When the carbon–silicon complex (C(O)–Si(Hf)) in monoclinic HfO2 (on the O site with 4 Hf neighbours at a mean 2.20 Å, net spin 1 μB at charge -1 and 0 μB at charge -2) is calculated with DD-r²SCAN (remark: one charge is never the lowest (negative U); the host also self-traps holes; such values missed their lab check), the emission width at 0 K (hole capture at charge -2) is 0.52 eV.
We ran HISS on the carbon–chlorine complex (C(Si)–Cl(i)) in diamond cubic Si (net spin 1 μB at charge 0 and 0 μB at charge -1, in a metastable form at charge -1) (remark: one charge would lose its carrier to a band; such values missed their lab check) and found that its emission width at 0 K (hole capture at charge -1) is 0.19 eV.
We ran DD-r²SCAN on substitutional yttrium in C [No. 227] (net spin 0 μB at charge +1 and 1 μB at charge 0) (remark: the spin is unsure; may be a broken-symmetry spin state; such values missed their lab check) and found that its emission width at 0 K (electron capture at charge +1) is 0.27 eV and its emission width at 0 K (hole capture at charge 0) is 0.25 eV.
When a carbon atom occupying a lanthanum lattice site in hexagonal La2O3 [No. 164] (net spin 1 μB at charge +2 and 0 μB at charge +1) is calculated with HISS (remark: the same atoms are lower as another defect; such values missed their lab check), the emission width at 0 K (electron capture at charge +2) is 0.53 eV.
We ran HSE on an antimony atom occupying a nitrogen lattice site in wurtzite AlN (net spin 1 μB at charge +1 and 0 μB at charge 0) (remark: such values missed their lab check) and found that its emission width at 0 K (electron capture at charge +1) is 0.51 eV.
We ran DD-r²SCAN on Ag on Ti's site in tetragonal SrTiO3 [I4/mcm] (net spin 2 μB at charge -1 and 1 μB at charge -2) (remark: depends on the cell's size; may include a distortion of the host itself; such values missed their lab check) and found that its emission width at 0 K (electron capture at charge -1) is 0.47 eV and its emission width at 0 K (hole capture at charge -2) is 0.47 eV.
We ran HSE on a silver atom occupying a germanium lattice site in rutile GeO2 [No. 136] (net spin 1 μB at charge 0 and 2 μB at charge -1) (remark: such values missed their lab check) and found that its emission width at 0 K (electron capture at charge 0) is 0.65 eV.
We ran HSE on a titanium atom occupying a zinc lattice site in sphalerite ZnSe (net spin 1 μB at charge +1 and 2 μB at charge 0) (remark: such values missed their lab check) and found that its emission width at 0 K (electron capture at charge +1) is 0.20 eV and its emission width at 0 K (hole capture at charge 0) is 0.20 eV.
When an indium–oxygen divacancy (V(In)–V(O)) in bixbyite In2O3 [No. 206] (on the In site with 6 O neighbours at a mean 2.19 Å, net spin 1 μB at charge 0 and 0 μB at charge -1) is calculated with HISS (remark: one charge is never the lowest (negative U); the host also self-traps holes; such values missed their lab check), the emission width at 0 K (hole capture at charge -1) is 0.49 eV.
When the germanium–hafnium complex (Ge(Si)–Hf(Si)) in beta-Si3N4 (net spin 0 μB at charge 0 and 1 μB at charge -1) is calculated with HISS (remark: one charge is never the lowest (negative U); the pair isn't bound at some charges; such values missed their lab check), the emission width at 0 K (hole capture at charge -1) is 0.60 eV.
We ran HSE on a nickel atom occupying an yttrium lattice site in cubic Y2O3 [No. 206] (on the Y site with 6 O neighbours at a mean 2.28 Å, net spin 2 μB at charge -1 and 1 μB at charge -2, in a metastable form at charge -1) (remark: one vibration describes it poorly; the host also self-traps holes; such values missed their lab check) and found that its emission width at 0 K (hole capture at charge -2) is 0.47 eV.
When a cobalt atom occupying a titanium lattice site in anatase TiO2 [No. 141] (net spin 1 μB at charge 0 and 2 μB at charge -1, in a metastable form at charge -1) is calculated with HISS (remark: the same atoms are lower as another defect; a lower electronic state was found; such values missed their lab check), the emission width at 0 K (electron capture at charge 0) is 0.60 eV.
When a boron vacancy in BN [No. 216] (net spin 2 μB at charge +1 and 3 μB at charge 0, in a metastable form at charge +1) is calculated with r²SCAN (remark: may be a broken-symmetry spin state; one charge would lose its carrier to a band; such values missed their lab check), the emission width at 0 K (electron capture at charge +1) is 0.43 eV.
We ran DD-r²SCAN on a copper atom occupying a magnesium lattice site in MgO [No. 225] (net spin 1 μB at charge 0 and 0 μB at charge -1) (remark: such values missed their lab check) and found that its emission width at 0 K (electron capture at charge 0) is 0.78 eV and its emission width at 0 K (hole capture at charge -1) is 0.75 eV.
We ran DD-r²SCAN on Tc on In's site in zinc-blende InP [F-43m] (net spin 2 μB at charge +2 and 1 μB at charge +1) (remark: such values missed their lab check) and found that its emission width at 0 K (electron capture at charge +2) is 0.12 eV.
When Ca on Ga's site in β-Ga2O3 [C2/m] (on the Ga site with 6 O neighbours at a mean 2.00 Å, net spin 2 μB at charge +1 and 1 μB at charge 0, in a metastable form at charge 0) is calculated with HISS (remark: such values missed their lab check), the emission width at 0 K (electron capture at charge +1) is 0.59 eV.
When an iron atom occupying an aluminum lattice site in rhombohedral AlLaO3 [No. 167] (net spin 3 μB at charge +2 and 2 μB at charge +1) is calculated with HISS (remark: the spin is unsure; such values missed their lab check), the emission width at 0 K (electron capture at charge +2) is 0.50 eV.
When a vacancy of Sc in cubic Sc2O3 [Ia-3] (on the Sc site with 6 O neighbours at a mean 2.12 Å, net spin 1 μB at charge +2 and 0 μB at charge +1) is calculated with DD-r²SCAN (remark: the same atoms are lower as another defect; the spin is unsure; may be a broken-symmetry spin state; such values missed their lab check), the emission width at 0 K (electron capture at charge +2) is 0.63 eV.
When interstitial Mo in α-Al2O3 [R-3c] (net spin 1 μB at charge -1 and 0 μB at charge -2) is calculated with DD-r²SCAN (remark: one charge is never the lowest (negative U); such values missed their lab check), the emission width at 0 K (electron capture at charge -1) is 0.70 eV and the emission width at 0 K (hole capture at charge -2) is 0.70 eV.
We ran HSE on Al on C's site in 4H-SiC [P63mc] (on the quasi-cubic site of C, net spin 2 μB at charge +3 and 1 μB at charge +2) (remark: the spin is unsure; the same atoms are lower as another defect; such values missed their lab check) and found that its emission width at 0 K (electron capture at charge +3) is 0.40 eV.